Simulation summary

initially bare TiN(111), ending in Ti, after replacing 3.2 N per nm² by 3 Cl each, 0.93 nm² cell; r²SCAN+rVV10 (remark: r2SCAN+rVV10's magnetism here may be an artefact); mean Bader charge of added Cl bonded to 3 Ti: -0.72 e; ⟨d(Cl–Ti)⟩ for added Cl bonded to 3 Ti: 2.465 Å
N adsorbed on clean Al(110), coverage 13.3 nm⁻², 0.90 nm^2 surface supercell; r²SCAN+rVV10 (remark: a rebuilt layer, which a real surface needn't reach); mean Bader charge of added N bonded to 3 Al: -2.46 e; ⟨d(N–Al)⟩ for added N bonded to 3 Al: 1.802 Å
F adsorbed on clean Ir(111), coverage 15.7 nm⁻², 0.76 nm^2 surface supercell; r²SCAN+rVV10; mean Bader charge of added F bonded to 1 Ir: -0.45 e; ⟨d(F–Ir)⟩ for added F bonded to 1 Ir: 1.872 Å
initially bare anatase TiO2(101), after replacing 3.4 O per nm² by S, 1.16 nm^2 surface supercell; r²SCAN+rVV10; mean Bader charge of added S bonded to 2 Ti: -0.84 e; ⟨d(S–Ti)⟩ for added S bonded to 2 Ti: 2.305 Å
hydroxylated wurtzite ZnO(0001) (5.6 bridging OH/nm²) following adsorption of 7.4 HCl/nm², 1.08 nm^2 surface supercell; r²SCAN+rVV10 (remark: a rebuilt layer, which a real surface needn't reach; the polar slab has an unscreened field); mean Bader charge of added Cl bonded to 2 Zn: -0.64 e; ⟨d(Cl–Zn)⟩ for added Cl bonded to 2 Zn: 2.361 Å
Cl adsorbed on clean Mo(100), coverage 15.2 nm⁻², 0.79 nm^2 surface supercell; r²SCAN+rVV10 (remark: a rebuilt layer, which a real surface needn't reach; r2SCAN+rVV10's magnetism here may be an artefact); mean Bader charge of added Cl bonded to 4 Mo: -0.59 e; ⟨d(Cl–Mo)⟩ for added Cl bonded to 4 Mo: 2.628 Å
initially bare monoclinic ZrO2(-111), after adsorbing 3.0 HBr per nm², 1.33 nm² cell; r²SCAN+rVV10 (remark: a rebuilt layer, which a real surface needn't reach); mean Bader charge of added Br bonded to 1 Zr: -0.69 e; ⟨d(Br–Zr)⟩ for added Br bonded to 1 Zr: 2.760 Å
α-quartz SiO2(0001) with 9.7 geminal silanols per nm², after adsorbing 5.6 HF per nm², 1.44 nm² cell; r²SCAN+rVV10; mean Bader charge of added F bonded to 1 Si: -0.87 e; ⟨d(F–Si)⟩ for added F bonded to 1 Si: 1.620 Å
(10-10) face of beta-Si$_{3}$N$_{4}$, initially unpassivated, after 1.5 N per square nanometer are each substituted with 3 Cl, 1.32 nm^2 surface supercell; r²SCAN+rVV10 (remark: a rebuilt layer, which a real surface needn't reach); mean Bader charge of added Cl bonded to 1 Si: -0.78 e; ⟨d(Cl–Si)⟩ for added Cl bonded to 1 Si: 2.032 Å
a rearranged form of amorphous Al2O3 with OH, after replacing 3.6 OH per nm² by Cl, 1.11 nm² cell; r²SCAN+rVV10 (remark: a rebuilt layer, which a real surface needn't reach; one patch of a glass that a learned potential made); mean Bader charge of added Cl bonded to 1 Al: -0.83 e; ⟨d(Cl–Al)⟩ for added Cl bonded to 1 Al: 2.136 Å
initially bare Cu(111), after adsorbing 1.5 I per nm², 0.66 nm² cell; r²SCAN+rVV10; mean Bader charge (added I bonded to 3 Cu, in an hcp hollow): -0.30 e; mean I-Cu bond length (added I bonded to 3 Cu, in an hcp hollow): 2.651 Å
hydroxylated β-Ga$_{2}$O$_{3}$(010) slab with terminal and bridging OH densities of 5.8 and 5.8 nm⁻², respectively, plus 2.9 adsorbed HCl per nm², 1.37 nm^2 surface supercell; r²SCAN+rVV10; mean Bader charge of added Cl bonded to 1 Ga: -0.66 e; ⟨d(Cl–Ga)⟩ for added Cl bonded to 1 Ga: 2.273 Å
fluorinated m-HfO$_{2}$(001), with 7.6 bridging F per nm², after adsorbing 1.9 HF per nm², 1.05 nm^2 surface supercell; r²SCAN+rVV10 (remark: the starting surface has a lower form); mean Bader charge of added F bonded to 1 Hf: -0.72 e; ⟨d(F–Hf)⟩ for added F bonded to 1 Hf: 1.943 Å
Si0.5Ge0.5(100), with OH on each dimer's Si and H on its Ge, on alternate sides of the row, after replacing 1.6 OH per nm² by F, 1.23 nm² cell; r²SCAN+rVV10 (remark: one random arrangement of the alloy); mean Bader charge of added F bonded to 1 Si: -0.89 e; ⟨d(F–Si)⟩ for added F bonded to 1 Si: 1.612 Å
initially clean Ge(100)-p(2×2) with buckled dimers after adsorption of 6.3 Cl atoms per nm², 1.28 nm^2 surface supercell; r²SCAN+rVV10; mean Bader charge of added Cl bonded to 1 Ge: -0.51 e; ⟨d(Cl–Ge)⟩ for added Cl bonded to 1 Ge: 2.150 Å
initially bare Si(100), with buckled dimers (p(2×2)), after adsorbing 1.7 Br per nm², 1.18 nm² cell; r²SCAN+rVV10; mean Bader charge of added Br bonded to 1 Si: -0.69 e; ⟨d(Br–Si)⟩ for added Br bonded to 1 Si: 2.238 Å
originally adsorbate-free amorphous InGaZnO$_{4}$ following an uptake of 12.0 HBr per nm², 1.16 nm^2 surface supercell; r²SCAN+rVV10 (remark: a rebuilt layer, which a real surface needn't reach; one patch of a glass that a learned potential made); mean Bader charge of added H bonded to 1 O: 0.62 e; ⟨d(H–O)⟩ for added H bonded to 1 O: 0.985 Å
Br adsorbed on clean Ag(100), coverage 0.8 nm⁻², 1.33 nm^2 surface supercell; r²SCAN+rVV10; mean Bader charge of added Br bonded to 4 Ag: -0.49 e; ⟨d(Br–Ag)⟩ for added Br bonded to 4 Ag: 2.845 Å
Br adsorbed on clean Pt(111), coverage 3.7 nm⁻², 0.80 nm^2 surface supercell; r²SCAN+rVV10 (remark: r2SCAN+rVV10's magnetism here may be an artefact); average Bader charge of added Br at an fcc hollow site, bonded to 3 Pt: -0.19 e; avg. Br-Pt bond length (fcc hollow, added Br bonded to 3 Pt): 2.606 Å
fluorinated (111) face of MgO with 13.1 bridging fluorine atoms per square nanometer, after exchange of 4.4 oxygen atoms per square nanometer for 2 F each, 0.92 nm^2 surface supercell; r²SCAN+rVV10 (remark: a rebuilt layer, which a real surface needn't reach); average Bader charge of added F bonded to 4 Mg, at least one of which lies more than 0.6 Å above it: -0.93 e; average bond distance r(F–Mg) for added F located more than 0.6 Å below the topmost of its 4 bonded Mg: 2.070 Å
O/RuAl(110) with 12.0 O atoms nm⁻² adsorbed on the originally clean surface, 1.00 nm^2 surface supercell; r²SCAN+rVV10 (remark: a rebuilt layer, which a real surface needn't reach; r2SCAN+rVV10's magnetism here may be an artefact; this coverage is unstable against its neighbours, or a lower structure was missed); mean Bader charge (added O bonded to 2 Al and 1 Ru): -1.59 e; mean O-Al bond length (added O bonded to 2 Al and 1 Ru): 1.750 Å; mean O-Ru bond length (added O bonded to 2 Al and 1 Ru): 2.252 Å
initially bare AlN(10-10) surface at HBr coverage of 1.1 nm⁻², 0.93 nm^2 surface supercell; r²SCAN+rVV10; mean Bader charge of added H bonded to 1 N: 0.37 e; ⟨d(H–N)⟩ for added H bonded to 1 N: 1.022 Å
H adsorbed on clean Pd(111), coverage 11.4 nm⁻², 0.79 nm^2 surface supercell; r²SCAN+rVV10 (remark: r2SCAN+rVV10's magnetism here may be an artefact); average Bader charge of added H at an fcc hollow site, bonded to 3 Pd: -0.09 e; avg. H-Pd bond length (fcc hollow, added H bonded to 3 Pd): 1.793 Å
S adsorbed on clean Ru(0001), coverage 7.9 nm⁻², 0.76 nm^2 surface supercell; r²SCAN+rVV10; mean Bader charge (added S bonded to 3 Ru, in an hcp hollow): -0.39 e; mean S-Ru bond length (added S bonded to 3 Ru, in an hcp hollow): 2.289 Å